{"formula": "Ni3AgCuGa3", "sg": "Pmm2", "xc": "SCAN", "density of electronic states g(E) within roughly 0.2 eV on either side of the Fermi level [states/eV per atom]": 0.472}
{"formula": "Ca2AgBiTe4", "sg": "P2/m", "xc": "PBEsol", "mean atomic volume [A^3/atom]": 30.1}
{"formula": "Ca4Cu4TeSSe4", "sg": "No. 2", "xc": "r2SCAN", "electron effective mass m* [m₀]": 0.35}
{"formula": "YPt3B2", "sg": "No. 191", "case": "on the lattice of YRu3B2", "xc": "HSE12s", "calculated band gap [eV]": 0.00}
{"formula": "Mo3S2Te4", "sg": "P3m1", "case": "at 3 GPa", "xc": "PET-OMAD-S+D3(BJ) (machine-learned potential)", "mean atomic volume [A^3/atom]": 20.3}
{"formula": "alpha-Co", "sg": "No. 194", "xc": "PBEsol+DMFT", "highest long-lived on-site d-electron moment in the paramagnetic (PM) phase [Bohr magnetons]": 0.675, "max. d-shell μ_inst [Bohr magnetons]": 1.597, "m*/m_band": 2.066}
{"formula": "SrHfS3", "sg": "No. 140", "xc": "MS0", "mean atomic volume [A^3/atom]": 23.5}
{"formula": "Ge6Se5Te", "sg": "No. 12", "case": "-3% uniaxial strain along [100]", "xc": "r2SCAN", "strain energy [meV atom⁻¹]": 4.643, "σ_uniaxial (tensile > 0) [GPa]": -1.983}
{"formula": "InGa2P2Sb", "sg": "No. 44", "case": "+1.5% biaxial strain in the (010) plane", "xc": "PBEsol", "mean atomic volume [A^3/atom]": 24.8}
{"formula": "AgScS2O8", "sg": "C2/m", "xc": "PBEsol", "median energy of optical excitations [eV]": 9.830}
{"formula": "CoRu2Ni3Si6", "sg": "No. 99", "xc": "r2SCAN", "formation energy from the elements [eV atom⁻¹]": -0.42}
{"formula": "K2AgBr7", "sg": "No. 139", "xc": "r2SCAN", "formation energy from the elements [eV atom⁻¹]": -0.98}
{"formula": "hollandite TiO2", "sg": "No. 87", "xc": "r2SCAN", "remark": "doubtful", "harmonic average of the effective mass of holes over crystal directions [m₀]": 2.022, "measured": "TiO2 (anatase, I41/amd): hole mass = 0.8 m_e (298 K)"}
{"formula": "ScPd6Ge2", "sg": "No. 189", "xc": "r2SCAN", "ρ_calc [g/cm^3]": 9.907, "mean nearest-neighbour distance [Å]": 2.578, "unit-cell edge length a [Å]": 7.246, "unit-cell edge length c [Å]": 3.055, "Ge-site bond length averaged over the 11 nearest neighbours [Å]": 2.752}
{"formula": "GeAs4S7", "sg": "No. 164", "xc": "TASK", "calculated direct gap Eg,dir [eV]": 0.837}
{"formula": "TiSn2NbSe8", "sg": "No. 156", "case": "-3% biaxial strain in the (0001) plane, other dimensions held", "xc": "HSE06+D3(BJ)", "density of electronic states g(E) within roughly 0.4 eV on either side of the Fermi level [states/eV per atom]": 0.186, "strain energy [meV atom⁻¹]": 22.93, "direction-averaged in-plane stress σip (positive for tension) [GPa]": -5.770}